DFT results

Crystal & Functional & Result \\
\hline
tetragonal Nb$_{5}$Te$_{4}$(100)/monoclinic PbTi$_{3}$O$_{7}$(100) stack & r²SCAN+rVV10 & shortest distance across 2.21 Å; interface dipole 0.903 eV \\
rutile IrO$_{2}$(101)/orthorhombic BaPdS$_{2}$(010) stack & r²SCAN+rVV10 & shortest distance across 2.46 Å; interface dipole 2.11 eV \\
Pm-3m BaNbO3(110) on F-43m CdS(110) & r²SCAN+rVV10 & shortest distance across 2.59 Å; interface dipole -1.19 eV \\
CsCl-type TmTl(100)/orthorhombic SiS$_{2}$(010) stack & r²SCAN+rVV10 & shortest distance across 2.59 Å; interface dipole -1.19 eV \\
I4/mcm Cr5B3(112) on Fdd2 Sr3As4(010) & r²SCAN+rVV10 & shortest distance across 2.14 Å; interface dipole 1.64 eV \\
orthorhombic ScSi(010)/β-Zr$_{2}$N$_{2}$S(0001) stack & r²SCAN+rVV10 & shortest distance across 2.15 Å; interface dipole -1.44 eV \\
fcc Pd(110)/cubic Pd$_{16}$S$_{7}$(110) stack & r²SCAN+rVV10 & shortest distance across 2.29 Å \\
cubic TiN(100)/tetragonal SnF$_{4}$(001) stack & r²SCAN+rVV10 & shortest distance across 2.03 Å; interface dipole -4.24 eV \\
fcc Ag(100)/cubic PbTiO$_{3}$(100) stack & r²SCAN+rVV10 & shortest distance across 2.43 Å; interface dipole 0.504 eV \\
Fm-3m Pt(110) on Amm2 KNbO3(010) & r²SCAN+rVV10 & shortest distance across 1.99 Å; interface dipole 0.921 eV \\
hexagonal Zr(10-11)/TiO$_{2}$(110) [P4$_{2}$/mnm] stack & r²SCAN+rVV10 & shortest distance across 2.14 Å; interface dipole -1.22 eV \\
orthorhombic Pd$_{3}$Te$_{2}$(010)/cubic YNiBi(110) stack & r²SCAN+rVV10 & shortest distance across 2.55 Å; interface dipole 1.14 eV \\
fcc Cu(110)/tetragonal CuInSe$_{2}$(110) stack & r²SCAN+rVV10 & shortest distance across 2.31 Å; interface dipole -0.193 eV \\
fcc Al(100)/monoclinic ZnAs$_{2}$(100) stack & r²SCAN+rVV10 & shortest distance across 2.56 Å; interface dipole 0.0352 eV \\
Pm-3n Nb3Ge(111) on P63/m Si3N4(0001) & r²SCAN+rVV10 & shortest distance across 1.97 Å; interface dipole -1.48 eV \\
cubic FeCo(110)/cubic Ar(100) stack & r²SCAN+rVV10 & shortest distance across 3.55 Å; interface dipole 0.421 eV \\